Simulation summary

Cs$_{5}$GaBr$_{6}$ (cesium gallium bromide) (C2/m) was studied in r2SCAN+rVV10 shifted to the HSE06 gap, where its n$_{∞}$ equals 1.72, its high-frequency dielectric constant ε$_{∞}$ equals 2.95, its RI at 589 nm equals 1.76, its birefringence Δn at long wavelengths equals 0.003, its optical anisotropy Δn (589 nm) equals 0.003 and its Abbe coefficient equals 26.
Within r2SCAN+rVV10, Ga$_{2}$Br$_{2}$Cl (P$\bar{1}$) is found to have a m$_{e}$* of 0.76 m0.
Within r2SCAN, PrNi4B (P6/mmm) is found to have an Im ε$_{inter}$ at ħω = 0.5 eV of 68, an Im ε$_{inter}$ at ħω = 0.75 eV of 56, an Im ε$_{inter}$ at ħω = 1 eV of 44, an Im ε$_{inter}$ at ħω = 1.25 eV of 32, an Im ε$_{inter}$ at ħω = 1.5 eV of 30 and an Im ε$_{inter}$ at ħω = 2 eV of 25.
HfTaNi4 (Imma) was studied in r2SCAN, where its electric field gradient V$_{zz}$ at Hf equals 8.02 ×10²¹ V/m², its EFG asymmetry parameter η at the Hf site equals 0.58, its Hf quadrupolar coupling magnitude equals 653 MHz, its highest NQR transition frequency for Hf equals 135 MHz, its electric field gradient V$_{zz}$ at Ta equals -4.20 ×10²¹ V/m² and its EFG asymmetry parameter η at the Ta site equals 0.49.